Computed values

triclinic Fe2As2N3Br3 (space group P1); GGA-PBEsol; calculated E_g: 0.4 eV
rhombohedral Rb2KAu3Bi2 (space group R-3m), strained +3% in shear between [0001] and [11-20]; r2SCAN+D3(BJ); calculated E_g: 1.2 eV
TiO2 (space group P63/mmc), at 8 GPa; r2SCANh; calculated E_g: 5.0 eV [measured: TiO2 (phase not stated) at ambient pressure: band gap 3.1 eV (298 K)]
tetragonal selenium (Se) (space group P42/mnm); vdW-DF-cx; calculated E_g: 0.0 eV [measured: Se (P3121): band gap 1.8 eV (298 K)]
monoclinic Nb2CoAl4 (space group Cm), spins antiparallel between neighbouring (010) planes; r2SCAN+rVV10; calculated E_g: 0.0 eV
rhombohedral Pt2NiTi3 (space group R3m); HSE; calculated E_g: 0.0 eV
tetragonal CdSnZn2Te4 (space group I-4), (001)-plane biaxial strain: +1.5%, cell clamped out of plane; r²SCAN; calculated E_g: 0.6 eV
monoclinic GaAlBSb3 (space group Cm); GW (G0W0 from r2SCAN); calculated E_g: 0.7 eV
ZrNbMn4 (space group F-43m), spins parallel; rev-vdW-DF2; calculated E_g: 0.0 eV
Li2CdMg (space group F-43m); GGA-PBEsol; calculated E_g: 0.0 eV
tetragonal WRh3 (space group I4/mmm); GGA-PBEsol; calculated E_g: 0.0 eV
Os4Rh5 (space group I4/mmm), on the lattice of Os4Pt5; GGA-PBEsol; calculated E_g: 0.0 eV